Formula, System, Method, Shortest Mo(adsorbate)-As(surface) bond length [Å], Shortest O(adsorbate)-Ga(surface) bond length [Å], Largest Mo-Cl bond length change upon adsorption [Å], Largest Mo-O bond length change upon adsorption [Å]
MoO2Cl2 on clean GaAs(110), molecularly adsorbed at 0.74 per nm², r2SCAN+rVV10, 2.74, 2.14, 0.096, 0.056